Computed values

Formula & Symmetry & Theory & Heat of formation [eV atom⁻¹] \\
\hline
beta1-NiZn & - & SevenNet-0 (machine-learned potential) & -0.25 \\
orthorhombic ordered Hf$_{0.25}$Zr$_{0.75}$S$_2$ & C222, No. 21 & r2SCAN & -1.71 \\